Task: estimate the r2SCAN result for the (11-21) TmRhSn surface (P-62m, no. 189) (top layer 2 Rh, then 2 Tm).
Answer: work function 3.90 eV